DFT results

Within DFT (r2SCAN), Pt2ZnNa2O6 in #12 (at T = 300 K) is found to have a lattice thermal conductivity (kL) of 7.9 W m⁻¹ K⁻¹, an isotopically pure lattice thermal conductivity of 8.0 W m⁻¹ K⁻¹, a lattice thermal conductivity at a grain size of 100 nm of 5.4 W m⁻¹ K⁻¹, a phononic thermal diffusivity of 3.0 mm²/s, an isochoric volumetric heat capacity of 2.68 MJ/(m³ K) and a heat-capacity-weighted anharmonic linewidth-to-frequency ratio in percent of 2.0.